Calculated properties

Calculations on TaRuCoGa [F-43m] with DFT-r2SCAN yield a lowest optical phonon at the zone centre (negative if imaginary) of 176.3 cm⁻¹.
With SevenNet-0 (machine-learned potential), we obtain for NbVMn2 [P4/mmm] a lowest optical phonon at the zone centre (negative if imaginary) of 80.34 cm⁻¹.
Calculations on YPt2Pd3 [R-3m] with DFT-PBEsol yield a lowest optical phonon at the zone centre (negative if imaginary) of 66.89 cm⁻¹.
With DFT-PBEsol, we obtain for Pt5Cu [C2/m] a lowest optical phonon at the zone centre (negative if imaginary) of 83.57 cm⁻¹.
With MACE-MPA-0+D3(BJ) (machine-learned potential), we obtain for Sc2Bi2Sb2Te9 [Cm] a lowest optical phonon at the zone centre (negative if imaginary) of 36.76 cm⁻¹.
Calculations on La3AlO [Cmcm] with SevenNet-l3i5 (machine-learned potential) yield a lowest optical phonon at the zone centre (negative if imaginary) of 47.59 cm⁻¹.
With PET-OMat-S (machine-learned potential), we obtain for RuPtNiAl3 [P4mm] a lowest optical phonon at the zone centre (negative if imaginary) of 91.84 cm⁻¹.
With SevenNet-l3i5 (machine-learned potential), we obtain for AgZn2AlSe4 [I-42m] a lowest optical phonon at the zone centre (negative if imaginary) of 44.65 cm⁻¹.